r2SCAN+U run on PdNiAg₂O₄ (space group No. 10) finished: DOS at the Fermi level = 0.022 per eV per atom
DFT-r2SCAN run on Al₇Zr (space group No. 225) finished: DOS at the Fermi level = 0.54 per eV per atom
DFT-r2SCAN run on Zn₂NbHf (space group No. 123) finished: DOS at the Fermi level = 0.51 per eV per atom
DFT-r2SCAN run on LaSc2Zn6 (space group P6/mmm) finished: DOS at the Fermi level = 0.60 per eV per atom
DFT-r2SCAN run on ZnAu₆Sb (space group No. 123) finished: DOS at the Fermi level = 0.33 per eV per atom
DFT-r2SCAN run on Zn₅Rh₂ (space group No. 166) finished: DOS at the Fermi level = 0.20 per eV per atom
DFT-r2SCAN run on GaAuCa₂ (space group No. 38) finished: DOS at the Fermi level = 0.84 per eV per atom
DFT-r2SCAN run on Zn₄Ni₄Sr₃ (space group No. 217) finished: DOS at the Fermi level = 0.79 per eV per atom